At the r2SCAN level, LuScTe2 [P-3m1] (on the lattice of LuScSe2) shows a computed band gap of 0.00 eV.